formula	symmetry	method	result
La(OH)₂I	P2₁/m	r2SCAN meta-GGA	hole effective mass along a 0.74 m0; m*_h,b 1.3 m0; hole effective mass perpendicular to the ab plane 17 m0
CaCuAl₄	Cmcm	r2SCAN meta-GGA	mean net atomic charge of Ca from Bader analysis 1.28 e; mean net atomic charge of Cu from Bader analysis -2.89 e; mean net atomic charge of Al from Bader analysis 0.40 e